{"compound": "InAlO3", "space_group": "P63/mmc", "system": "at 6 GPa", "method": "GGA-PBE", "volume [Å³/atom]": 10.9}
{"compound": "AgInFe4O8", "space_group": "F-43m, #216", "method": "LDA", "remark": "not the ground state; doubtful", "net magnetic moment [μB/atom]": 1.14}
{"compound": "ordered Sn0.2Ge0.4Si0.4", "space_group": "R3m, #160", "method": "GFN1-xTB (tight binding)", "bulk modulus [GPa]": 68}
{"compound": "GaAl5As6", "space_group": "Pmm2, #25", "system": "-1% uniaxial strain along [010]", "method": "GGA-PBEsol", "lattice constant a [Å]": 4.018, "lattice constant b [Å]": 11.94, "lattice constant c [Å]": 5.698, "density [g/cm³]": 3.974, "mean distance to the nearest neighbour [Å]": 2.451, "shortest distance from As to its first shell of neighbours [Å]": 2.449}